phonons alone in r²SCAN, at 300 K run on TiScN2 (space group #166) finished: electronic mean free path ℓ at T = 300 K from r²SCAN, with any spin–orbit coupling correction included = 6.8 nm, electron-phonon resistivity ρe-ph at T = 300 K = 15.26 μΩ·cm
the Boltzmann equation for a metal (on r²SCAN's electron-phonon coupling, with PBEsol's spin-orbit correction) run on TiSb2 (space group I4/mcm) finished: electronic mean free path ℓ at T = 300 K from r²SCAN, with any spin–orbit coupling correction included = 14.6 nm, resistivity due to phonon scattering at 300 K, calculated with the r2SCAN functional and any correction for spin-orbit interaction = 55.14 μΩ·cm, ρ(300 K) for 8 nm × 8 nm wire (r2SCAN, SOC-corrected where applicable) = 106.5 μΩ·cm, τ_Drude (300 K, r2SCAN, SOC-corrected where applicable) = 35.8 fs, resistivity anisotropy ρ_max/ρ_min = 1.23, electron-phonon resistivity at 300 K along the direction of highest conductivity = 48.33 μΩ·cm
the Boltzmann equation for a metal (on r²SCAN's electron-phonon coupling, with PBEsol's spin-orbit correction) run on Hf2ScN3 (space group #164) finished: electronic mean free path ℓ at T = 300 K from r²SCAN, with any spin–orbit coupling correction included = 6.7 nm, electron-phonon resistivity ρe-ph at T = 300 K = 15.10 μΩ·cm, ρ(300 K) for 8 nm × 8 nm wire (r2SCAN, SOC-corrected where applicable) = 24.9 μΩ·cm, τ_Drude (300 K, r2SCAN, SOC-corrected where applicable) = 6.5 fs, resistivity along the most resistive direction divided by that along the least resistive (r²SCAN, any spin-orbit correction included) = 1.14, r2SCAN electron-phonon resistivity at 300 K in the lowest-resistivity direction, including any SOC correction = 14.49 μΩ·cm
the Boltzmann equation for a metal (on r²SCAN's electron-phonon coupling, with PBEsol's spin-orbit correction) run on Hf3CN2 (space group #71) finished: electronic mean free path ℓ at T = 300 K from r²SCAN, with any spin–orbit coupling correction included = 7.8 nm, resistivity due to phonon scattering at 300 K, calculated with the r2SCAN functional and any correction for spin-orbit interaction = 12.82 μΩ·cm, ρ(300 K) for 8 nm × 8 nm wire (r2SCAN, SOC-corrected where applicable) = 18.3 μΩ·cm, τ_Drude(300 K) = 7.47 fs, resistivity along the most resistive direction divided by that along the least resistive (r²SCAN, any spin-orbit correction included) = 1.41, r2SCAN electron-phonon resistivity at 300 K in the lowest-resistivity direction, including any SOC correction = 11.33 μΩ·cm
the Boltzmann equation for a metal (on r²SCAN's electron-phonon coupling, with PBEsol's spin-orbit correction) run on Al3Ga4Th2 (space group #64) finished: electronic mean free path ℓ at T = 300 K from r²SCAN, with any spin–orbit coupling correction included = 6.1 nm, electron-phonon resistivity ρe-ph at T = 300 K = 33.10 μΩ·cm, ρ(300 K) for 8 nm × 8 nm wire (r2SCAN, SOC-corrected where applicable) = 28.5 μΩ·cm, τ_Drude (300 K, r2SCAN, SOC-corrected where applicable) = 10.6 fs, resistivity along the most resistive direction divided by that along the least resistive (r²SCAN, any spin-orbit correction included) = 3.46, r2SCAN electron-phonon resistivity at 300 K in the lowest-resistivity direction, including any SOC correction = 19.66 μΩ·cm
phonons alone in r²SCAN, at 300 K run on Ti3GaN (space group Cmcm) finished: electronic mean free path ℓ at T = 300 K from r²SCAN, with any spin–orbit coupling correction included = 4.6 nm, resistivity due to phonon scattering at 300 K, calculated with the r2SCAN functional and any correction for spin-orbit interaction = 30.15 μΩ·cm
phonons alone in r²SCAN, at 300 K run on Sc4AsS4 (space group #87) finished: electronic mean free path ℓ at T = 300 K from r²SCAN, with any spin–orbit coupling correction included = 8.5 nm, resistivity due to phonon scattering at 300 K, calculated with the r2SCAN functional and any correction for spin-orbit interaction = 36.74 μΩ·cm
phonons alone in r²SCAN, at 300 K run on V4Si2C (space group #55) finished: electronic mean free path ℓ at T = 300 K from r²SCAN, with any spin–orbit coupling correction included = 4.1 nm, electron-phonon resistivity ρe-ph at T = 300 K = 43.44 μΩ·cm
the Boltzmann equation for a metal (on r²SCAN's electron-phonon coupling, with PBEsol's spin-orbit correction) run on PtCaGe (space group #62) finished: electronic mean free path ℓ at T = 300 K from r²SCAN, with any spin–orbit coupling correction included = 6.1 nm, electron-phonon resistivity ρe-ph at T = 300 K = 34.75 μΩ·cm, ρ(300 K) for 8 nm × 8 nm wire (r2SCAN, SOC-corrected where applicable) = 35.9 μΩ·cm, τ_Drude (300 K, r2SCAN, SOC-corrected where applicable) = 9.8 fs, resistivity along the most resistive direction divided by that along the least resistive (r²SCAN, any spin-orbit correction included) = 2.08, r2SCAN electron-phonon resistivity at 300 K in the lowest-resistivity direction, including any SOC correction = 24.22 μΩ·cm
the Boltzmann equation for a metal (on r²SCAN's electron-phonon coupling, with PBEsol's spin-orbit correction) run on WSi (space group #129) finished: electronic mean free path ℓ at T = 300 K from r²SCAN, with any spin–orbit coupling correction included = 17.9 nm, electron-phonon resistivity ρe-ph at T = 300 K = 17.03 μΩ·cm, ρ(300 K) for 8 nm × 8 nm wire (r2SCAN, SOC-corrected where applicable) = 46.8 μΩ·cm, τ_Drude (300 K, r2SCAN, SOC-corrected where applicable) = 29.5 fs, resistivity along the most resistive direction divided by that along the least resistive (r²SCAN, any spin-orbit correction included) = 1.02, r2SCAN electron-phonon resistivity at 300 K in the lowest-resistivity direction, including any SOC correction = 16.90 μΩ·cm
phonons alone in r²SCAN, at 300 K run on LaMg2Ga4 (space group Immm) finished: electronic mean free path ℓ at T = 300 K from r²SCAN, with any spin–orbit coupling correction included = 6.1 nm, electron-phonon resistivity ρe-ph at T = 300 K = 33.95 μΩ·cm
phonons alone in r²SCAN, at 300 K run on In5CaO8 (space group #216) finished: electronic mean free path ℓ at T = 300 K from r²SCAN, with any spin–orbit coupling correction included = 3.1 nm, electron-phonon resistivity ρe-ph at T = 300 K = 162.44 μΩ·cm
the Boltzmann equation for a metal (on r²SCAN's electron-phonon coupling, with PBEsol's spin-orbit correction) run on WTi3C4 (space group #166) finished: electronic mean free path ℓ at T = 300 K from r²SCAN, with any spin–orbit coupling correction included = 5.7 nm, resistivity due to phonon scattering at 300 K, calculated with the r2SCAN functional and any correction for spin-orbit interaction = 35.86 μΩ·cm, ρ(300 K) for 8 nm × 8 nm wire (r2SCAN, SOC-corrected where applicable) = 55.0 μΩ·cm, τ_Drude (300 K, r2SCAN, SOC-corrected where applicable) = 7.3 fs, resistivity anisotropy ρ_max/ρ_min = 1.20, electron-phonon resistivity at 300 K along the direction of highest conductivity = 31.84 μΩ·cm
phonons alone in r²SCAN, at 300 K run on AlY2 (space group #62) finished: electronic mean free path ℓ at T = 300 K from r²SCAN, with any spin–orbit coupling correction included = 2.5 nm, resistivity due to phonon scattering at 300 K, calculated with the r2SCAN functional and any correction for spin-orbit interaction = 107.33 μΩ·cm
the Boltzmann equation for a metal (on r²SCAN's electron-phonon coupling, with PBEsol's spin-orbit correction) run on InHf3N (space group #63) finished: electronic mean free path ℓ at T = 300 K from r²SCAN, with any spin–orbit coupling correction included = 5.6 nm, electron-phonon resistivity ρe-ph at T = 300 K = 31.97 μΩ·cm, ρ(300 K) for 8 nm × 8 nm wire (r2SCAN, SOC-corrected where applicable) = 23.5 μΩ·cm, τ_Drude (300 K, r2SCAN, SOC-corrected where applicable) = 11.3 fs, resistivity along the most resistive direction divided by that along the least resistive (r²SCAN, any spin-orbit correction included) = 5.09, r2SCAN electron-phonon resistivity at 300 K in the lowest-resistivity direction, including any SOC correction = 16.53 μΩ·cm
the Boltzmann equation for a metal (on r²SCAN's electron-phonon coupling, with PBEsol's spin-orbit correction) run on La3HgO2 (space group Immm) finished: electronic mean free path ℓ at T = 300 K from r²SCAN, with any spin–orbit coupling correction included = 3.5 nm, resistivity due to phonon scattering at 300 K, calculated with the r2SCAN functional and any correction for spin-orbit interaction = 62.31 μΩ·cm, ρ(300 K) for 8 nm × 8 nm wire (r2SCAN, SOC-corrected where applicable) = 74.0 μΩ·cm, τ_Drude (300 K, r2SCAN, SOC-corrected where applicable) = 7.8 fs, resistivity along the most resistive direction divided by that along the least resistive (r²SCAN, any spin-orbit correction included) = 1.24, r2SCAN electron-phonon resistivity at 300 K in the lowest-resistivity direction, including any SOC correction = 55.78 μΩ·cm